Computed values

At the WC level, neutral antisite Cu on the Pd sublattice in Sr$_{2}$PdCuAs$_{2}$ (P$\bar{6}$m2) (relative to the pure elements, supercell of 24 atoms) (remark: doubtful: it includes the strain energy of another functional's geometry) shows an E$_{f}$ of 0.47 eV.
According to GGA-PBEsol, a neutral In vacancy (site 4 of 4) in In4P3As (P3m1) (32-atom cell, from the pure elements) has an E$_{f}$ of 3.81 eV.
At the GGA-PBEsol level, a neutral In vacancy (6-fold site) in SnGeIn4Se8 (R3m) (28-atom cell, from the pure elements) shows an E$_{f}$ of 1.32 eV.
According to rMS-RPBEl, a neutral Ti monovacancy in TiNbAlN (P$\bar{6}$m2) (relative to the pure elements, supercell of 32 atoms) (remark: doubtful: it includes the strain energy of another functional's geometry) has an E$_{f}$ of 2.94 eV.
At the PET-OMat-S (machine-learned potential) level, a neutral Al monovacancy in ScAl$_{2}$ (Cmmm) (supercell of 72 atoms, under aluminum-rich conditions) shows an E$_{f}$ of 1.57 eV.
At the r²SCAN+SOC level, a neutral Zr monovacancy in ZrMoSeTe$_{3}$ (P3m1) (relative to the pure elements, supercell of 24 atoms) (remark: doubtful: it includes the strain energy of another functional's geometry) shows an E$_{f}$ of 4.06 eV.
According to GGA-PBEsol, a neutral Pd monovacancy (site 1 of 2) in CrPtPd$_{6}$ (P4/mmm) (relative to the pure elements, supercell of 32 atoms) has an E$_{f}$ of 1.59 eV.
At the PET-OMAD-S (machine-learned potential) level, a neutral N monovacancy (next to 2 Mg, 3 Sc and 1 Ta) in MgSc$_{2}$TaN$_{4}$ (P2/m) (relative to the pure elements, supercell of 32 atoms) shows an E$_{f}$ of 3.83 eV.
According to GGA-PBEsol, a neutral Al monovacancy in MgGa$_{6}$Al (P4/mmm) (relative to the pure elements, supercell of 32 atoms) has an E$_{f}$ of 0.18 eV.
According to MACE-MPA-0 (machine-learned potential), a neutral Ca vacancy (13-fold site) in Ca9Bi3N2 (P-3m1) (28-atom cell, from the pure elements) has an E$_{f}$ of 0.62 eV.
At the MACE-MPA-0 (machine-learned potential) level, a neutral Sb-on-Pd antisite (5-fold site) in Sr2CaPd3Sb4 (P-4m2) (30-atom cell, from the pure elements) shows an E$_{f}$ of 1.93 eV.
At the LDA level, a neutral Cr monovacancy in CrSi$_{2}$ (Fddd) (supercell of 36 atoms, under silicon-rich conditions) (remark: doubtful: it includes the strain energy of another functional's geometry) shows an E$_{f}$ of 1.80 eV.
At the HSE level, a neutral Si monovacancy in SrMo$_{2}$Si$_{2}$C (P4/mmm) (relative to the pure elements, supercell of 24 atoms) (remark: doubtful: it includes the strain energy of another functional's geometry) shows an E$_{f}$ of 2.10 eV.
At the GGA-PBEsol level, a neutral Al vacancy (next to 6 Al, 4 Cu and 1 Pt) in Pt2Ni2Cu2Al9 (P-3m1) (45-atom cell, from the pure elements) shows an E$_{f}$ of 1.65 eV.
At the GGA-PBEsol level, a neutral Ca monovacancy in Ca$_{2}$RhPd$_{3}$Ge$_{4}$ (P$\bar{4}$m2) (relative to the pure elements, supercell of 40 atoms) shows an E$_{f}$ of 3.30 eV.
At the r²SCAN level, a neutral Zn monovacancy in Sr$_{2}$ZnIn$_{2}$ (C2/m) (relative to the pure elements, supercell of 30 atoms) shows an E$_{f}$ of 1.14 eV.
At the r²SCAN level, a neutral Br monovacancy (next to 1 Sc) in KNa$_{2}$ScBr$_{6}$ (R3) (relative to the pure elements, supercell of 40 atoms) shows an E$_{f}$ of 3.92 eV.
According to HSE, a neutral S monovacancy in MnS$_{2}$O$_{6}$F$_{2}$ (P$\bar{3}$) (relative to the pure elements, supercell of 33 atoms) (remark: doubtful: it includes the strain energy of another functional's geometry) has an E$_{f}$ of 12.64 eV.
At the PET-OMat-S (machine-learned potential) level, neutral H at an interstitial site in Sc$_{8}$Ta (I4/mmm) (supercell of 27 atoms, under tantalum-rich conditions) shows an E$_{f}$ of -0.74 eV.
According to r²SCAN+SOC, a neutral Hf vacancy (site 1 of 5) in Hf5ZrC3N3 (P3m1) (36-atom cell, from the pure elements) (remark: doubtful: it includes the strain energy of another functional's geometry) has an E$_{f}$ of 5.56 eV.
According to PET-OMat-S (machine-learned potential), neutral antisite Ni on the Ti sublattice (site 2 of 2) in Ti$_{3}$Rh$_{2}$NiGaAl$_{2}$ (Amm2) (relative to the pure elements, supercell of 27 atoms) has an E$_{f}$ of 1.28 eV.
According to r²SCAN, a neutral C monovacancy (next to 4 Nb and 2 Ta) in TaNb$_{4}$VC$_{3}$ (P1) (relative to the pure elements, supercell of 36 atoms) has an E$_{f}$ of 3.08 eV.
According to HSE, a neutral Te monovacancy in a sheet of GeTe (supercell of 36 atoms, under germanium-rich conditions) (remark: doubtful: it includes the strain energy of another functional's geometry) has an E$_{f}$ of 2.06 eV.
At the r²SCAN level, a neutral Ca monovacancy in CaHfO$_{3}$ (Imma) (relative to the pure elements, supercell of 30 atoms) shows an E$_{f}$ of 9.78 eV.
At the GGA-PBEsol level, a neutral Cu monovacancy (site 1 of 2) in Ag$_{3}$Cu$_{4}$ (R3) (supercell of 28 atoms, under silver-rich conditions) shows an E$_{f}$ of 1.12 eV.
At the LDA level, a neutral Ba interstitial in Ba$_{5}$Al$_{6}$ (P$\bar{6}$m2) (supercell of 33 atoms, under aluminum-rich conditions) (remark: doubtful: it includes the strain energy of another functional's geometry) shows an E$_{f}$ of 1.27 eV.
At the r²SCAN level, a neutral Cl-on-Tl antisite in TlO3Cl (R3m) (35-atom cell, from the pure elements) shows an E$_{f}$ of 4.23 eV.
According to r²SCAN, a neutral Ga monovacancy in BaZn$_{3}$Ga$_{4}$ (P4/mmm) (relative to the pure elements, supercell of 32 atoms) has an E$_{f}$ of 1.26 eV.
At the r²SCAN+D3(BJ) level, a neutral O monovacancy in MgCu$_{6}$O$_{8}$ (Fm$\bar{3}$m) (relative to the pure elements, supercell of 30 atoms) shows an E$_{f}$ of 2.21 eV.
At the SevenNet-0 (machine-learned potential) level, a neutral Fe monovacancy in Sr$_{3}$FeN$_{3}$ (P6$_{3}$/m) (relative to the pure elements, supercell of 28 atoms) shows an E$_{f}$ of 3.63 eV.
At the r²SCAN+SOC level, a neutral La monovacancy in LaZrGe (I4/mmm) (relative to the pure elements, supercell of 30 atoms) shows an E$_{f}$ of 2.63 eV.
According to MACE-MPA-0 (machine-learned potential), a neutral Zr vacancy (13-fold site) in Zr3S (P1) (32-atom cell, S-rich) has an E$_{f}$ of 0.50 eV.